At the r²SCAN ΔSCF on r²SCAN+rVV10 geometries level, an N atom (in C6H18N3Zr; bonded to 2 C and Zr; one of 3 alike) of the adsorbed product of the step O-H* + Zr(NMe2)4 → O-Zr(NMe2)3* + HNMe2 on amorphous HfO2 with 6.7 OH groups/nm² (coverage 0.84 per nm²) (remark: not checked against measurements; one small patch, and a learned potential made the glass; the product may have lower forms) shows a core-level N 1s binding-energy shift (relative to N bonded to 2 C and Zr in gaseous Zr(NMe2)4) of -1.01 eV, an initial-state part of the N 1s shift (relative to N bonded to 2 C and Zr in gaseous Zr(NMe2)4) of -0.07 eV and a final-state (screening) part of the N 1s shift (relative to N bonded to 2 C and Zr in gaseous Zr(NMe2)4) of -0.94 eV.
According to HSE06 hybrid DFT, H interstitial close to the Si(001)/HfSiO4 interface (0.2 Å into the amorphous HfSiO4 from interface 2, the lower (001) face of Si against HfSiO4, bonded to 1 O at charge +1, bonded to 1 Si at charge -1) (remark: one site in one model; this method missed its lab check) has a transition level above valence band of Si (0/-1) of 0.71 eV, a transition level below conduction band of Si (0/-1) of 0.41 eV, a transition level above valence band of amorphous HfSiO4 (0/-1) of 4.04 eV and a transition level below conduction band of amorphous HfSiO4 (0/-1) of 1.85 eV.
At the ωB97M-V/SMD//B3LYP-D4 level, aqueous-phase scission of the titanium–oxygen bond in Ti(OH)2F-OTi(OH)3 (a molecular model for TiO2) by H2O2 (whose oxygen–oxygen bond stays intact) (3 further explicit waters, etchant at 1 mol/L, a path on which the metal first binds the new group) (remark: this method missed its lab check; the change with temperature is unreliable; the metal has fewer neighbors than in many solids, so may react far more easily than its film; the metal may hold too few waters; ωB97M-V's barriers on metals are below measured ones; forms with a further bridge, which can be much lower, were left out) shows a Gibbs energy barrier at 80 °C (largest rise from the reactants or any minimum reached first) of 50.1 kJ/mol and a log10 of the Eyring rate per bond in s⁻¹ (80 °C, 1 mol/L of etchant) of 5.5.
At the DFT (PBEsol) level, the band of the antisymmetric Mo-O stretch of O bonded to Al and Mo (mixed with the Al-O stretch of O bonded to Al and Mo; one mode per cell) at the reacting site after the step MoO2Cl2 → MoO2Cl* + Cl* on Al(111) with no preadsorbed species (1.1 nm² cell) (remark: not checked against measurements; the product may have lower forms) shows an infrared intensity (per cell, field normal to the surface) of 0.0 km/mol.
According to RPBE//rev-vdW-DF2, Al(CH3)3Cl* + Rh(PF3)2* → Rh(CH3)(PF3)2* + Al(CH3)2Cl* on Rh(100) (remark: a ligand is bound by another atom than usual; only an estimate, as no saddle converged) has an activation barrier from the separately adsorbed reactants of 0.84 eV.
At the HSE06 ΔSCF on r²SCAN+rVV10 geometries level, a Br atom (in Br3Si; bonded to Si, and to Zr of the surface) of reacted SiBr4 (split into Br3Si (on O and Zr) and Br (on Zr)) on bare, unpassivated (-111) surface of the monoclinic polymorph of ZrO2 (coverage 0.75 per nm²) (remark: its lab check passed, but had no case like this; other products may be lower) shows a core-level Br 3d5/2 binding energy (from the vacuum level of the adsorbate-free surface, calibrated to one measured line) of 75.83 eV.
According to HSE06 ΔSCF, an In atom (bonded to 5 O at 2.09 to 2.33 Å; 3.8 Å from the defect's centre; 4.1 Å into the amorphous InGaZn4O7 from the interface) at a Zn vacancy with added H (charge +2; spin moment 1 μB; 2.5 Å into the amorphous InGaZn4O7 from the interface) in a stack of a-HfO2-coated a-InGaZn4O7 (remark: atoms' shifts narrowly missed their lab check; one small model of the interface; the mean of any spin-split line; includes a wider rearrangement of the stack; atoms move off their sites; the passivant doesn't stay bonded at the defect) has a core-level In 3d binding-energy shift (relative to the same atom without the defect) of -0.16 eV.
At the HSE06 hybrid DFT level, a defect pair of nitrogen replacing oxygen and magnesium replacing indium in cubic In2O3 (in its lowest form at each charge) (remark: the pair may not be bound; not checked against measurements) shows a relaxation volume (charge -1, Fermi level at the valence band top) of -0.5 Å³ and a relaxation volume (charge -1, Fermi level at the conduction band bottom) of -6.4 Å³.
According to r²SCAN+rVV10, monoclinic P21/c HfO2 with 6.25% cation-site Ag doping and 4.69% of O sites vacant for charge compensation (stress-free, one quasi-random Hf30Ag2O61 cell) (remark: not checked against measurements) has a Hill bulk modulus of 192 GPa and a Hill shear modulus of 91 GPa.
At the HSE06 on r²SCAN geometries level, an O atom (neighbours Ga at 1.85 Å (which has 4 O), In at 2.14 Å (6 O), In at 2.26 Å (6 O); 2.76 Å from the defect) at an O vacancy with one H 2.8 Å away (charge 0; as H on metal; the missing O was bonded to 2 In and 1 Ga; the metals nearest to the vacant site are Ga at 1.8 Å, Ga at 2.3 Å, In at 2.4 Å, Zn at 2.5 Å and In at 2.9 Å) in a-InGaZnO (In:Ga:Zn = 4:2:3) (remark: not checked against measurements; a learned potential made the glass; it may ionize in a larger cell; this form is never the stable one in HSE06) shows an isotropic ¹⁷O hyperfine coupling of -37.9 MHz, a principal ¹⁷O hyperfine value (smallest in size) of -31.6 MHz, a principal ¹⁷O hyperfine value (middle in size) of -32.0 MHz and a principal ¹⁷O hyperfine value (largest in size) of -50.1 MHz.
At the HSE06 ΔSCF level, a Zn atom (bonded to 4 O at 1.89 to 2.21 Å; 2.1 Å from the defect's centre; 0.3 Å into the amorphous InGaZn4O7 from the interface) at an O vacancy (charge +2; 0.1 Å into the amorphous Al2O3 from the interface) in a stack of a-Al2O3-coated a-InGaZn4O7 (remark: atoms' shifts narrowly missed their lab check; one small model of the interface; includes a wider rearrangement of the stack) shows a core-level Zn 2p binding-energy shift (relative to the mean line inside the amorphous InGaZn4O7 without the defect) of 1.60 eV.
At the PBEsol on HSE06 geometries level, a defect pair of an oxygen monovacancy and sulfur replacing oxygen in alpha-quartz SiO2 (space group P3221, no. 154) (charge +1, spin 1/2, about C1 symmetry, nucleus: S with 2 Si at 2.10 Å, part of the defect, 2.1 Å from the atom with the most spin) (remark: this charge is never the stable one; the isotropic part lacks core polarization) shows an isotropic ³³S hyperfine coupling a of 63.8 MHz and an axial ³³S hyperfine coupling b (A∥ = a + 2b) of 10.9 MHz.
According to rev-vdW-DF2, cyclic CH(CH3)CH2CH2CH2CH2 adsorbed on the Si-terminated HfSi(210) surface (lattice parameters b < c < a) has a zero-point energy change on adsorption of -0.03 eV, a net Bader charge on the adsorbate of -0.09 e, a work function change on adsorption (one adsorbate per 1.07 nm²) of -0.46 eV and a highest harmonic wavenumber of the adsorbate of 3005 cm-1.
According to HSE06 hybrid DFT, F on O's site next to Ge on La's site in hexagonal La2O3 (space group P-3m1) (in its lowest form at each charge) (remark: not checked against measurements) has a change in formation energy at a hydrostatic volume change of -1.5% (charge 0) of 50 meV, a change in formation energy at a hydrostatic volume change of +1.5% (charge 0) of -67 meV, a change in formation energy at -2% biaxial strain in the (001) plane (charge 0) of -95 meV, a change in formation energy at +2% biaxial strain in the (001) plane (charge 0) of -44 meV, a change in formation energy at -1% strain under uniaxial stress along [100] in the most favourable orientation (charge 0) of -20 meV and a change in formation energy at +1% strain under uniaxial stress along [100] in the most favourable orientation (charge 0) of -16 meV.
According to rev-vdW-DF2 on r²SCAN+rVV10 geometries, the reaction Si-Si + HBr → Si-Br + H-Si of one molecule with one Si-Si bond in amorphous hydrogenated silicon with 10 at.% hydrogen content (simulated as H12Si108) (mean over 3 typical bonds) (remark: the same calculation in r2SCAN+rVV10 missed its lab check on reaction energies; a learned potential made the glass; some cells of the glass have a lower form; many such bonds gave no path; at some sites the attacked bond doesn't fully break) has a reaction energy (from the free gas and the empty glass, negative if favourable) of 1.36 eV.
According to r²SCAN with a full core hole, an O atom (neighbours Ga at 1.98 Å (which has 5 O), In at 2.14 Å (5 O), In at 2.18 Å (6 O), In at 2.27 Å (6 O)) in amorphous In-Ga mixed oxide with a molar In-to-Ga ratio of 2:1 (defect-free, quenched sample 8, 1 eV broadening, energy scale calibrated to ZnO's measured peak) (remark: such values missed their lab check; a learned potential made the glass) has an onset of the O K-edge absorption (where the cross-section reaches 0.25 Mb) of 531.83 eV, a centroid of the O K-edge absorption (over 528 to 548 eV) of 538.60 eV, a peak energy of the O K-edge absorption (1st of 3 peaks) of 533.4 eV, a peak energy of the O K-edge absorption (2nd of 3 peaks) of 537.5 eV and a peak energy of the O K-edge absorption (3rd of 3 peaks) of 540.3 eV.
At the rev-vdW-DF2//r²SCAN+rVV10 level, the etch step (*Ge)2(*GeH)Ge(OH) + H2O(g) + H2O(g) → (*Ge)2Ge(OH)2 + *GeH2 + H2O(g) (H2O breaking the Ge-Ge dimer bond, with a second H2O as the proton's relay) on (100) face of germanium in the 2×1 reconstruction, with each dimer passivated by one OH and one H and OH confined to one side of the row (at the Ge that starts bonded to O at 1.80, Ge at 2.44, Ge at 2.45 and Ge at 2.51 Å, whose 2.51 Å bond breaks, 1.28 nm² cell) (remark: not checked against measurements) shows a co-adsorption energy of both molecules before reaction (negative if bound) of -1.32 eV, a reaction energy (from the separated reactants to the separated products) of -0.08 eV, a reaction energy (from the separated reactants to the adsorbed products, before desorption) of -0.62 eV and a desorption energy of the gaseous product of 0.54 eV.
At the ωB97M-V/SMD//B3LYP-D4 level, the formation of Si(OH)4 and InCl(OH)2(H2O) from HCl and Si(OH)3(OIn(OH)2(H2O)) in an aqueous medium (undissociated molecules at 1 mol/L in pure water, no explicit solvent) (remark: checked against only a few measurements) shows a Gibbs energy of reaction at 25 °C of -77.6 kJ/mol and an electronic energy of reaction of -67.2 kJ/mol.
At the DD-r²SCAN level, Be on Ga's site next to Ti on Ga's site in beta-Ga2O3 (space group C2/m) (in its lowest form at each charge) (remark: not checked against measurements) shows a relaxation volume (charge +1, Fermi level at the valence band top) of -4.9 Å³ and a relaxation volume (charge +1, Fermi level at the conduction band bottom) of 2.3 Å³.
At the optB86b-vdW on r²SCAN geometries level, antimony diffusion via vacancies in zirconium boride (ZrB2) (space group P6/mmm, no. 191) (on Zr's site, paired with a vacancy of Zr) (remark: not checked against measurements; may not be converged with the cell's size) shows a solute-vacancy binding energy (positive if they attract) of 0.63 eV.
At the r2SCAN meta-GGA level, interstitial He in Mo3Al (space group Pm-3n) (another low site, He next to 3 Mo and 1 Al, 1.68 Å from the nearest ideal Al site) shows a vibrational energy ħω of He in the fixed host (lowest of three modes) of 52 meV, a vibrational energy ħω of He in the fixed host (middle of three modes) of 63 meV and a vibrational energy ħω of He in the fixed host (highest of three modes) of 76 meV.
At the r²SCAN ΔSCF level, a defect pair of fluorine at an interstitial site and sulfur replacing carbon in 4H-SiC (space group P63mc, no. 186) (4H polytype, charge +1, on the C site with 4 Si at 1.88 to 1.90 Å, atom: Si with 3 C at 1.87 to 1.88 Å, 1 F at 1.91 Å and 1 S at 2.25 Å, 1.9 Å from the defect) (remark: such values missed their lab check; the frozen core may make Si's shifts 10 to 20% too large) shows a core-level Si 2p binding-energy shift (relative to the same site in the perfect crystal) of 1.10 eV, a core-level Si 2p binding-energy shift (relative to the mean over Si's sites in the perfect crystal) of 1.12 eV, an initial-state part of the Si 2p shift (relative to the same site in the perfect crystal) of 1.13 eV and a final-state (screening) part of the Si 2p shift (relative to the same site in the perfect crystal) of -0.03 eV.
At the rev-vdW-DF2 level, N2H4(ads) on CO-precovered Ru(0001) with a CO areal density of 9.8 × 10^14 cm⁻² (1.02 nm² cell) shows a net Bader charge on the adsorbate of 0.35 e, a work function change on adsorption of -0.72 eV and a highest harmonic wavenumber of the adsorbate of 3331 cm-1.
At the r²SCAN+rVV10 on rev-vdW-DF2 geometries level, an ordered monolayer of the phosphonic acid C12H27O3P (R-PO(OH)2 → RPO3H* + ½ H2, R = dodecyl) on bare Ti(0001) (3.85 molecules per nm², 2 per cell) (remark: this kind of calculation missed its lab check; r2SCAN+rVV10's magnetism here may be an artefact; such changes were mostly too negative; a packing that reacted further is lower, so the layer may not last; without spin, though the layer may be magnetic) shows a change in work function on coating of -2.32 eV.
At the r2SCAN meta-GGA level, interstitial H near the interface of SiO2 on 4H-SiC(1-100) (1.7 Å into the amorphous SiO2 from interface 1, bonded to 1 O at charge +1, bonded to 1 O at charge -1, Fermi level at the VBM of 4H-SiC, against H2 molecules) (remark: one site in one model; its rebonding leaves an atom further out short of a bond; involves a charge that breaks a bond of the interface's own; the H stays a proton, with its electrons on the stack's own atoms; not checked against measurements) shows a formation energy (charge 0) of -0.10 eV and a formation energy (charge -1) of 1.50 eV.
At the harmonic transition-state theory on r²SCAN+rVV10//rev-vdW-DF2 level, the ALD surface step NH3* + F* → NH2* + HF* on Ir(211) with 12.8 nm⁻² of preadsorbed F (1.09 nm² cell) (remark: the same calculation in rev-vdW-DF2 missed its lab check on clean surfaces' barriers; the layer rearranges into a higher form than its reference, and a lower one may exist) shows a log10 of the forward rate constant in s⁻¹ (200 °C, per site at unit coverages) of 5.1, a log10 of the forward rate constant in s⁻¹ (300 °C, per site at unit coverages) of 6.6 and a log10 of the forward rate constant in s⁻¹ (400 °C, per site at unit coverages) of 7.7.
According to RPBE on r²SCAN geometries, niobium at an interstitial site in Ti2CN (space group I41/amd, no. 141) (an ordered alloy) (remark: not checked against measurements; it pushes an atom of Ti off its site) has a solution energy (against bulk Nb) of 8.63 eV.
At the r2SCAN meta-GGA level, an H atom (neighbours Ga at 1.61 Å (which has 3 O); nearest O at 2.54 and 2.57 Å; H at 1.82 Å) at an O vacancy holding two H (charge +1; as two H on metals; the missing O was bonded to 2 Ga and 1 Zn; nearest metals Ga at 1.8 Å, Ga at 2.2 Å, Zn at 2.3 Å, Ga at 2.9 Å and Ga at 3.2 Å) in amorphous Ga-Zn mixed oxide with a molar Ga-to-Zn ratio of 5:1 (remark: a learned potential made the glass; the structure isn't a minimum in HSE06; this form is never the stable one in HSE06) shows an isotropic ¹H hyperfine coupling of 340 MHz, a principal ¹H hyperfine value (smallest in size) of 336 MHz, a principal ¹H hyperfine value (middle in size) of 339 MHz and a principal ¹H hyperfine value (largest in size) of 346 MHz.
At the r²SCAN-D4//ωB97X-D3(BJ) level, the gas-phase dissociative ionization e⁻ + NbF4(NEtMe) → NbF4⁺ + NEtMe + 2 e⁻ (remark: not checked against measurements) shows a thermochemical threshold energy at 0 K of 11.07 eV.
At the r²SCAN+rVV10 level, ClF3 over W(110) half covered by a (2×1) O adlayer in threefold hollows (coverage 0.88 per nm², reacted: split into Cl (on W) and 3 × F (on W), 3 Cl-F bonds opened) shows a nonlocal dispersion term of the adsorption energy of -0.49 eV.
At the harmonic transition-state theory on optB88-vdW//rev-vdW-DF2 level, the reaction N2H4* → NH2NH* + H* on Mo(321) precovered with 1.2 C6H6 per nm² (1.67 nm² cell) (remark: the same calculation in rev-vdW-DF2 missed its lab check on clean surfaces' barriers; any barrier to entering the layer is left out) shows a log10 of the reaction probability per collision from the gas (300 °C, if the layer doesn't block it) of 0.0.
At the r²SCAN ΔSCF on r²SCAN+rVV10 geometries level, a surface O atom (bonded to H and Zn; accepting an H bond from O; 0.6 Å above the adsorbate-free surface's top heavy atom; one of 2 alike) beside intact adsorbed H2O2 on hydroxylated wurtzite ZnO(0001) surface with 5.6 OH per nm² in bridge sites (coverage 0.92 per nm²) (remark: the slab has an unscreened polarization field; at best metastable, as a reacted form is lower; a bond of the surface opens) shows a final-state (screening) part of the O 1s shift (relative to the substrate's own line) of 1.43 eV.